When Bi_W (site 3 of 3) in TaW₃S₄Se₄ [Pm] (1 in 6) is calculated with PET-OMAD-S (machine-learned potential) (remark: doubtful: it includes the strain energy of another functional's geometry), the substitution energy is 5.1 eV.
We ran GGA-PBEsol on Ni_W in ω-WB₂ (1 in 16) (remark: doubtful) and found that its substitution energy is 1.3 eV.
When Hf_Sc in ScIn₂N₃ [P-3m1] (1 in 4) is calculated with MACE-MPA-0 (machine-learned potential), the substitution energy is 0.2 eV.
When Mo_Hf in Hf₂NiAl₃ [P6₃/mmc] (1 in 12) is calculated with optB86b-vdW (remark: doubtful: it includes the strain energy of another functional's geometry), the substitution energy is 0.4 eV.
We ran GGA-PBEsol on Pt substituting for Au (next to 3 Au) in La2Au3Cu [Pmm2] (1 in 12) and found that its substitution energy is -0.3 eV.
When Lu_Sc (next to 6 Ag, 2 Bi and 6 Sc) in Sc₆Ag₅Bi [C2/m] (1 in 12) is calculated with PET-OMat-S (machine-learned potential), the substitution energy is 0.0 eV.
When Sc_Zr (site 1 of 2) in Hf₃Zr₄TaN₈ [R-3m] (1 in 8) is calculated with GGA-PBEsol, the substitution energy is -0.7 eV.
When Fe_Mn in MnNi₇ [Fm-3m] (1 in 4) is calculated with optPBE-vdW (remark: doubtful: it includes the strain energy of another functional's geometry), the substitution energy is 0.1 eV.
When As_Sb in Ba₆PtSb₂ [P31m] (1 in 6) is calculated with LDA (remark: doubtful: it includes the strain energy of another functional's geometry), the substitution energy is -0.1 eV.
When Br_O in cubic antiperovskite Ba₃SnO (1 in 8) is calculated with r2SCAN+rVV10 (remark: doubtful: it includes the strain energy of another functional's geometry), the substitution energy is 3.5 eV.
We ran LAK on Sb substituting for Bi in rhombohedral Bi [R-3m] (1 in 32) (remark: doubtful: it includes the strain energy of another functional's geometry) and found that its substitution energy is 0.1 eV.
When Zr substituting for Bi (site 2 of 3) in Bi3SbTe6 [P21/m] (1 in 12) is calculated with LDA (remark: doubtful: it includes the strain energy of another functional's geometry), the substitution energy is -1.5 eV.
We ran r2SCAN-L on Pt_W in 2H-WTe₂ (1 in 8) (remark: doubtful: it includes the strain energy of another functional's geometry) and found that its substitution energy is 1.1 eV.
When Al_Zn in BaSr₄Zn [P4/mmm] (1 in 4) is calculated with MACE-MPA-0 (machine-learned potential), the substitution energy is 0.1 eV.
When Hg_In in InSb (1 in 16) is calculated with rVV10 (remark: doubtful: it includes the strain energy of another functional's geometry), the substitution energy is 0.7 eV.
When Al_Zn (site 4 of 5) in ZnO [P3m1] (1 in 15) is calculated with GGA-PBEsol, the substitution energy is -2.8 eV.
When O_P (site 2 of 6) in ordered W₀.₂₅Mo₀.₇₅P₁.₅As₀.₅ [Cm] (1 in 18) is calculated with r2SCAN+D3(BJ), the substitution energy is 0.5 eV.
When Sb_Ga in V₂GaC [P6₃/mmc] (1 in 8) is calculated with LDA (remark: doubtful: it includes the strain energy of another functional's geometry), the substitution energy is 0.8 eV.
When Co substituting for Si in Nb5Si3 [P63/mcm] (1 in 12) is calculated with optB88-vdW (remark: doubtful: it includes the strain energy of another functional's geometry), the substitution energy is 1.2 eV.
When Ag_Zn in ordered Mg₀.₂₅Cd₀.₅Zn₀.₂₅Te [Pm] (1 in 4) is calculated with vdW-DF3-opt2, the substitution energy is 1.3 eV.
When N substituting for O (site 8 of 8) in MgZn3W4O16 [P2] (1 in 32) is calculated with r²SCAN, the substitution energy is 4.9 eV.
We ran SevenNet-l3i5 (machine-learned potential) on C_O in Sc₃ZnO [P6₃/m] (1 in 6) and found that its substitution energy is 4.5 eV.
When Si_Al (site 2 of 2) in Ga₂Al₂BAs₅ [R3m] (1 in 8) is calculated with r2SCAN+rVV10 (remark: doubtful), the substitution energy is 1.8 eV.
We ran r²SCAN on Bi_Si (site 5 of 6) in Ti₃VSi₈ [C2] (1 in 24) and found that its substitution energy is 3.3 eV.